crystal; space group; system; expt.; functional; remark; result
Mo3Ni11C2; Cmmm; -; -; r²SCAN; -; computed band-gap energy 0.0 eV
AgIn26As26I; F-43m; -; -; HSEsol; -; computed band-gap energy 0.1 eV
YCu2InO4; P-3m1; -; -; r²SCAN; -; "G 36 GPa; Young's modulus 99 GPa"
SrBePF; P4/nmm; -; -; HSE; -; "computed minimum direct band gap 2.01 eV; density ρ 3.73 g/cc; energy relative to competing phases -4 meV atom⁻¹"
RhCuBe2; P4/mmm; -; -; r²SCAN; -; ΔH_f -0.4 eV per atom
Ca10AgO2(PO4)6; P-3; -; -; r²SCAN; -; ΔH_f -3.0 eV per atom
Y7Te8I5; P1; -; -; HSE; -; computed band-gap energy 1.6 eV
Ga12O17; C2/m; -; -; r²SCAN; -; average volume per atom 11 Å3/atom
Ca3SiO5 (C3S); P6_3mc; -; Ca3SiO5 (hexagonal, R3m): density = 3.224 g/cm³; r²SCAN; -; "density ρ 3.10 g/cc; energy relative to competing phases 28 meV atom⁻¹; cohesive energy 6.07 eV per atom"
FeCoSn2; P2/m; -; -; r²SCAN; -; average volume per atom 18 Å3/atom
NiTe3(1 1 1) slab; C2/m; no spin; -; r2SCAN+rVV10; -; surface formation energy 0.6 J m-2
Mn3Fe2; R-3m; -; -; r²SCAN; the magnetic order is undecided; "maximum local magnetic moment 3.60 Bohr magnetons; saturation magnetization 0.00 T; magnitude of the spin polarization at the Fermi level 0.00 %; E(lowest non-FM order) − E(FM) -49 meV per magnetic atom"
Ca8In2O11; P1; no spin; -; r²SCAN; -; average volume per atom 14 Å3/atom
PbZrO4; P21; -; -; r²SCAN; -; magnetization M 0.0 Bohr magnetons per atom
OsGe2 (osmium digermanide); Cmce; (0 0 1) surface; -; r2SCAN+rVV10; -; surface formation energy 1.7 J m-2
Cu7S4(1 0 2) slab; P1; -; -; r²SCAN; -; surface formation energy 0.2 J m-2
Zn5Te4Se; C2; Sb_Te defect; -; the study of a defect (r2SCAN, along one configuration coordinate); -; "Huang-Rhys factor of the defect 9.2; RT width of the acceptor PL band 0.24 eV"
LiCa2YO4; I4_1/amd; -; -; r²SCAN; -; ΔH_f -3.1 eV per atom
Mg2In12Sn10PTe23; Imm2; -; -; r2SCAN+rVV10; -; ΔH_f -0.4 eV per atom
Sr2Nb4O7; I4/mmm; -; -; r²SCAN; -; "density ρ 6.11 g/cc; energy relative to competing phases 57 meV atom⁻¹; cohesive energy 6.48 eV per atom; density of states at the Fermi level 0.26 per eV per atom"
NiIrGe2; P21/m; (111) surface, no spin; -; r2SCAN+rVV10; -; work function Φ 4.9 eV
TaNi4Zn; F-43m; -; -; r²SCAN; -; "G 96 GPa; Young's modulus 252 GPa"
KCuTe; P6_3/mmc; -; -; r²SCAN; -; magnetization M 0.0 Bohr magnetons per atom
BaLaRuGeO; P4/nmm; -; -; r²SCAN; -; "G 33 GPa; Young's modulus 86 GPa"